First-principles data

Within HSE06 hybrid DFT, Nb6TlIn (Pm-3) (superlattice period 1 + 1) is found to have a calculated VBM–CBM gap of 0.00 eV.
Within MACE-MPA-0 (machine-learned potential), VWNi8 (Pmmm) (superlattice period 1 + 1) is found to have a bulk modulus K of 209 GPa.
Ti2AlInN (P2/c) (superlattice period 2 + 2) was studied in mBEEF, where its density of states within about 0.4 eV of the Fermi energy equals 0.480 states/eV per atom.
Within r2SCAN meta-GGA, AlNbO4 (Fd-3m) (remark: doubtful) is found to have a CBM effective mass of 2.37 m0.
Within r²SCAN+D3(BJ), NbS2 (P6_3/mmc) is found to have an average volume per atom of 19.1 Å³/atom.
Within DFT (PBEsol), CuAl2Ru2 (P2/c) (superlattice period 2 + 2) is found to have a density of states within about 0.4 eV of the Fermi energy of 0.659 states/eV per atom.
Within PET-OMat-S (machine-learned potential), Nd2InTl (P4/mmm) is found to have an average volume per atom of 29.5 Å³/atom.
Within PET-OMat-S (machine-learned potential), Fe2PtPdSiGe (P4mm) (superlattice period 1 + 1) is found to have a stiffness matrix element C44 of 21.66 GPa, a maximum phonon frequency at Γ (simulation cell) of 388.2 cm⁻¹, a VRH Poisson's ratio of 0.403, a vL (polycrystal) of 4.539 km s⁻¹, a vt (polycrystal) of 1.828 km s⁻¹ and a ΘD (elastic) of 257.4 K.
Pt2B (Pnnm) was studied in MS2, where its density of states within about 0.4 eV of the Fermi energy equals 0.318 states/eV per atom.
Within DFT (PBEsol), IrPtAl2 (Fm-3m) (superlattice period 1 + 1) is found to have a density of states within about 0.4 eV of the Fermi energy of 0.532 states/eV per atom.
Within DFT (PBEsol), BaEuZn4Si3Ge (Cm) (superlattice period 2 + 2) is found to have a density of states within about 0.4 eV of the Fermi energy of 0.526 states/eV per atom, a spin polarization P close to the Fermi level of 57.90 % and a highest spin moment of any atom of 6.792 μB.
Y2AuZn (Pmma) was studied in r2SCAN meta-GGA, where its E_f equals -0.69 eV per atom.